Computed values

compound & case & method & remark & ΔE_ads (negative means binding) [eV] \\
\hline
WF6 on clean Si0.5Ge0.5(100), p(2×2) reconstruction with asymmetric (buckled) dimers & not dissociated, surface concentration 0.82E14 cm-2 & rev-vdW-DF2//r²SCAN+rVV10 & the same calculation in r2SCAN+rVV10 missed its lab check; its spin isn't that in which it was relaxed; the gap nearly closes, so it's sensitive to the cell and method; one random arrangement of the alloy; at best metastable, as a reacted form is lower in r2SCAN+rVV10 & -0.47 \\